{"compound": "LaYNb₂O₈", "space_group": "C2, monoclinic", "system": "Mo at the Nb position (MoNb) (site 1 of 2), substitution level 1/4", "method": "PBE", "total magnetic moment per cell [μB]": 1, "largest local spin magnetic moment μ_spin [μB]": 0.419}